Simulation summary

With HSE06 on r2SCAN+rVV10 geometries, we obtain for a free-standing (001) film of 2 cation layers cut from α-PbO2-type (Pbcn) TiO2 (indexed on a 4.5 × 5.5 × 4.9 Å cell, bare) (remark: not checked against measurements; the film left that phase as it relaxed, and what it became depends on the search; the k-mesh can miss a band edge) an ionisation energy I (mean of top and bottom faces) of 9.77 eV, a mean of the top- and bottom-surface EAs of 4.83 eV and a calculated energy gap (counting any surface states) of 4.94 eV.

With one-shot HSE06 on r2SCAN+rVV10 orbitals and geometries, we obtain for an m-HfO$_2$ (-111) slab in vacuum (P21/c, 6 cation layers) (bare, doped with 2 In for Hf and 1 O vacancy per 44 Å² cell, dopants in the second cation layer) (remark: not checked against measurements; includes a move of the O vacancy to the surface; the k-mesh can miss a band edge) an IP (surface near the dopants) of 6.78 eV and an E$_{EA}$ at the dopant-side face of 2.40 eV.

With r2SCAN+rVV10, we obtain for an m-Hf$_{0.5}$Zr$_{0.5}$O$_2$ (011) slab in vacuum (P21/c, 8 cation layers) (Hf and Zr in alternate planes, with 3 × (O added as a peroxide) on each face per 38 Å² cell) (remark: the same calculation in HSE06 missed its lab check; the k-mesh can miss a band edge) an ionisation energy I from bulk E$_v$ at the face with higher E$_{vac}$ of 8.47 eV and an E$_{vac}$ − E$_{VBM}$(bulk) on the side with the lower vacuum level of 7.69 eV.

With r2SCAN+rVV10, we obtain for a free-standing (001) film of 10 cation layers cut from rutile (P42/mnm) GeO2 (2×2 cell, with 4 HF taken up on each face per 78 Å² cell) (remark: not checked against measurements; sensitive to the arrangement of H; the k-mesh can miss a band edge) an ionisation energy I (mean of top and bottom faces) of 7.79 eV, a mean of the top- and bottom-surface EAs of 5.01 eV and a calculated energy gap (counting any surface states) of 2.78 eV.

Calculations on an unsupported 6-cation-layer (111) slab cleaved from ferroelectric o-ZrO$_2$ (Pca21) (polar axis c, with 1 × (OH⁻ added on the positive face and H⁺ added on the negative face), doped with 2 N for O and 1 O vacancy per 46 Å² cell, dopants in the outermost cation layer at the polarization's negative face) with r2SCAN+rVV10 (remark: not checked against measurements; includes a lasting rearrangement of the host; sensitive to the arrangement of H; the k-mesh can miss a band edge) yield an ionization energy at the positive polar face of 6.24 eV, an ionisation potential at the negatively polarised face of 6.03 eV, a χ (P⁺ surface) of 2.49 eV, an EA (negative polar face) of 2.28 eV and a calculated energy gap (counting any surface states) of 3.75 eV.

With r2SCAN+rVV10, we obtain for an unsupported 8-cation-layer (101) slab cleaved from ferroelectric o-HfO$_2$ (Pca21) (polar axis c, with 1 × (O replaced by 2 Cl) on each face per 36 Å² cell) (remark: the same calculation in HSE06 missed its lab check; it may have no barrier to the lower form; only metastable; the k-mesh can miss a band edge) a bulk-referenced ionization potential of the positively polarized surface of 7.80 eV and an ionisation energy from the bulk band edge (polarisation's negative face) of 9.87 eV.

With one-shot HSE06 on r2SCAN+rVV10 orbitals and geometries, we obtain for a free-standing (100) film of 6 cation layers cut from polar orthorhombic (Pca21) ZrO2 (polar axis c, 1×2 cell, bare, doped with 1 Ba for Zr and 1 O vacancy per 51 Å² cell, dopants in the middle layers) (remark: not checked against measurements; the k-mesh can miss a band edge) an ionization energy of the surface with the higher vacuum level of 8.34 eV, an ionization energy of the surface with the lower vacuum level of 7.52 eV, an electron affinity (EA) at the higher-vacuum-level face of 3.85 eV, a depth of the conduction band minimum below the lower of the two surface vacuum levels of 3.03 eV and a calculated energy gap (counting any surface states) of 4.49 eV.

Calculations on a free-standing (101) film of 6 cation layers cut from tetragonal (P42/nmc) Hf0.5Zr0.5O2 (indexed on a 3.6 × 3.6 × 5.2 Å cell, Hf and Zr in alternate planes, bare, doped with 2 Lu for Hf and 1 O vacancy per 45 Å² cell, dopants in the middle layers) with r2SCAN+rVV10 (remark: not checked against measurements; the doped film is only metastable; the k-mesh can miss a band edge; 4f levels left out) yield an ionization energy of the surface with the higher vacuum level of 7.15 eV, an ionization energy of the surface with the lower vacuum level of 6.72 eV, an electron affinity (EA) at the higher-vacuum-level face of 2.93 eV, a depth of the conduction band minimum below the lower of the two surface vacuum levels of 2.50 eV and a calculated energy gap (counting any surface states) of 4.22 eV.

Calculations on a free-standing ZrO$_2$ slab (parent phase: antipolar orthorhombic Pbca, orientation: (001), cation layers: 6) (indexed on a 10.1 × 5.3 × 5.1 Å cell, bare, doped with 2 Gd for Zr and 1 O vacancy per 53 Å² cell, dopants in the second cation layer) with r2SCAN+rVV10 (remark: not checked against measurements; the k-mesh can miss a band edge; 4f levels left out) yield an IP (surface near the dopants) of 7.81 eV, an ionization energy I of the face farther from the dopants of 6.70 eV, an E$_{EA}$ at the dopant-side face of 4.22 eV, an electron affinity χ on the far side of the film of 3.12 eV and a calculated energy gap (counting any surface states) of 3.59 eV.

Calculations on a freestanding AlN thin film with (110) surfaces and 10 cation layers derived from the Fm-3m rocksalt structure (2×2 cell, with 5 H2O taken up on each face per 46 Å² cell) with one-shot HSE06 on r2SCAN+rVV10 orbitals and geometries (remark: not checked against measurements; some molecules are loosely bound and turn easily; sensitive to the arrangement of H; the k-mesh can miss a band edge) yield an ionisation energy I (mean of top and bottom faces) of 3.54 eV, a mean of the top- and bottom-surface EAs of 0.71 eV and a calculated energy gap (counting any surface states) of 2.82 eV.

Calculations on a free-standing (100) ZnO slab (bct, P42/mnm) comprising 6 cation layers (indexed on a 5.5 × 5.5 × 3.3 Å cell, 2×1 cell, with 4 H2O taken up on each face per 36 Å² cell) with one-shot HSE06 on r2SCAN+rVV10 orbitals and geometries (remark: this method missed its lab check; some molecules are loosely bound and turn easily; sensitive to the arrangement of H; the k-mesh can miss a band edge) yield an IP (bulk VBM, average of both sides) of 6.94 eV.

Calculations on an m-ZrO$_2$ (001) slab in vacuum (P21/c, 6 cation layers) (2×1 cell, bare, doped with 2 Dy for Zr and 1 O vacancy per 54 Å² cell, dopants in the second cation layer) with r2SCAN+rVV10 (remark: not checked against measurements; includes a lasting rearrangement of the host; the k-mesh can miss a band edge; 4f levels left out) yield an IP (surface near the dopants) of 7.54 eV, an ionization energy I of the face farther from the dopants of 8.11 eV, an E$_{EA}$ at the dopant-side face of 3.32 eV, an electron affinity χ on the far side of the film of 3.89 eV and a calculated energy gap (counting any surface states) of 4.22 eV.

Calculations on a free-standing (111) film of 6 cation layers cut from polar orthorhombic (Pca21) ZrO2 (polar axis c, with 1 × (OH⁻ added on the positive face and H⁺ added on the negative face), doped with 1 Al for Zr and 1 interstitial H per 46 Å² cell, dopants in the middle layers) with one-shot HSE06 on r2SCAN+rVV10 orbitals and geometries (remark: not checked against measurements; sensitive to the arrangement of H; the k-mesh can miss a band edge) yield an ionization energy at the positive polar face of 7.32 eV, an ionisation potential at the negatively polarised face of 7.04 eV, a χ (P⁺ surface) of 2.00 eV, an EA (negative polar face) of 1.71 eV and a calculated energy gap (counting any surface states) of 5.32 eV.